According to DFT (r2SCAN), La2GaSe [R-3m] has a volume of 30 Å³/atom.